Simulation summary

Formula  Symmetry  Theory  Result
vanadium(III) oxide chloride  Pmmn, no. 59  r2SCAN+rVV10  magnetic moment per atom 0.67 Bohr magnetons per atom
WRh3  P63/mmc, no. 194  WC  density of states within about 0.2 eV of the Fermi energy 0.769 states/eV per atom